adsorbed F atom on Si(100)-2×1 with each dimer capped by one OH and one H and all OH groups along one side of the row, coverage of 0.85 nm⁻² / r2SCAN+rVV10 (remark: a bond of the surface opens) / deformation energy of the substrate 2.71 eV / ΔE_int of the deformed adsorbate and slab -6.73 eV / dispersion component of the adsorption energy from the nonlocal correlation functional -0.08 eV / change in zero-point energy upon adsorption 0.06 eV / highest harmonic ν̃ of the adsorbate 809 cm-1
Si substituting for Al at the coincidence interface of Al-terminated θ-CuAl2(001) with TiN(001), area per solute 0.72 nm², supercell with 1:4 surface cells, rotation angle 0°, in-plane strains in TiN of 0.3% and 0.3% / RPBE (remark: not checked against measurements; an idealized interface, with no sites tried inside the TiN; the solute relaxes over 1 Å off that site) / E_seg at the most stable segregation site, relative to a substitutional site in bulk CuAl2 (negative if bound) 0.05 eV
hexagonal La2O3 (P-3m1), interstitial H next to interstitial O, charge +1, on the O site with 6 La at 2.73 Å, atom: O with 1 O at 1.47 Å and 4 La at 2.46 to 3.13 Å, bonded to the defect's own O / PBEsol ΔSCF on r2SCAN geometries (remark: such values missed their lab check) / O 1s BE shift referenced to the same crystallographic site in the pristine host 2.91 eV / O 1s core-level binding energy shift relative to the average over O sites in the perfect crystal 2.65 eV
gas-phase reaction PtF6 → PtF5 + F / ωB97M-V//PBE0-D3(BJ) (remark: not checked against measurements; spin-orbit coupling is treated only roughly) / molar reaction enthalpy at 298 K 183.4 kJ/mol
one K atom on free-standing monolayer 1H-WS2 with one S vacancy in the upper face, where it lands from above / r2SCAN+rVV10 / QB(K) 0.88 e / Hirshfeld magnetic moment of K 0.01 Bohr magnetons / net spin magnetization 1 Bohr magnetons / r_min(K–W) 3.70 Å
AuAl (P2_1/m), Al-rich by 0.2 at.%, β = 92° / PBEsol + dilute-defect thermodynamics (remark: the same calculation in r2SCAN missed its lab check on diffusion in compounds; a lower path may exist) / effective activation energy at 300 °C of diffusion by the Au vacancy, formation plus migration (across (100)) 1.75 eV / effective activation energy at 300 °C of diffusion by the Al antisite-vacancy pair, formation plus migration (across (100)) 1.64 eV / effective activation energy at 300 °C of diffusion by the Au antisite-vacancy pair, formation plus migration (across (100)) 4.25 eV / effective activation energy at 300 °C of diffusion by the divacancy, formation plus migration (across (100)) 2.52 eV / effective activation energy at 300 °C of diffusion by the Al interstitial, formation plus migration (across (100)) 2.00 eV
TaSi2 (P6222), Co on Ta's site / RPBE (remark: it's magnetic in only some functionals) / Co defect site moment along the supercell's total magnetic moment 0.00 Bohr magnetons
a free-standing (110) film of 5 cation layers cut from monoclinic (P21/c) Hf0.5Zr0.5O2, Hf and Zr in alternate planes, bare / r2SCAN+rVV10 (remark: not checked against measurements) / surface energy (mean of both faces) 2.00 J/m2 / relative energy with the bulk monoclinic (P21/c) phase set to zero 952.3 meV per cation / energy of the parent bulk crystal relative to the bulk monoclinic (P21/c) phase 0.4 meV per cation / magnitude of the vacuum-level step across the film 0.09 eV
glassy SiO2, reaction Si-O + HCl → Si-Cl + H-O of one molecule with one Si-O bond, lowest located in a site search for this bond type / rev-vdW-DF2 on r2SCAN+rVV10 geometries (remark: the same calculation in r2SCAN+rVV10 missed its lab check on reaction energies; a learned potential made the glass) / product-state energy with the free molecule plus empty glass as the zero of energy (negative = more stable) -0.27 eV
single Ti atom on Se-deficient freestanding monolayer GaSe, one Se atom removed from the top surface, adsorbed state for incidence from below / r2SCAN+rVV10 / QB(Ti) 1.29 e / Hirshfeld magnetic moment of Ti 1.30 Bohr magnetons / net spin magnetization 2 Bohr magnetons / r_min(Ti–Se) 2.48 Å / r_min(Ti–Ga) 2.49 Å
Hf0.5Zr0.5O2 (polar orthorhombic, No. 29) doped with Y on 3.12% of cation sites and H on 1.56% of anion sites, no applied stress, one SQS realization with cell contents Zr16Hf15YO63H / r2SCAN+rVV10 (remark: not checked against measurements) / VRH bulk modulus 218 GPa / polycrystalline shear modulus in the Hill approximation 112 GPa
tantalum monocarbide (TaC) (Fm-3m), Cl in an interstitial position (Cl_i), Cl kicks out one C and occupies its site, HCl and H2 partial pressures of 1 bar each, neglecting compound formation / RPBE on rescaled r2SCAN geometries (remark: not checked against measurements; the small cell strains the interstitial, raising its energy) / log₁₀ solubility of Cl (Cl/host atomic ratio) at 100 °C -131.3 / log₁₀ solubility of Cl (Cl/host atomic ratio) at 400 °C -74.8 / log₁₀ solubility of Cl (Cl/host atomic ratio) at 800 °C -48.5